[PBEsol on HSE06 geometries] aluminum nitride (AlN), Hf_{Al}-Hf_{Al} complex, charge -1, spin 1/2, about Cs symmetry, nucleus: N with 2 Al at 1.77 to 1.83 Å and 2 Hf at 2.09 Å, 2.09 Å from the atom with the most spin: ¹⁴N Fermi contact hyperfine constant = -0.13 MHz, ¹⁴N anisotropic hyperfine constant b (A∥ = a + 2b) = 1.73 MHz, ∫(ρ↑ − ρ↓) dV over the atom's Voronoi cell = 0.049 electrons
[r²SCAN on HSE06 geometries] gallium nitride (GaN), As_{N}-Be_{Ga} complex, charge 0, spin 1/2, about Cs symmetry, nucleus: N with 1 Be at 1.73 Å and 3 Ga at 1.94 to 1.98 Å, 3.02 Å from the atom with the most spin (remark: in a test radical the isotropic part was over 25% off the all-electron value): ¹⁴N Fermi contact hyperfine constant = 12.7 MHz, ¹⁴N anisotropic hyperfine constant b (A∥ = a + 2b) = 3.89 MHz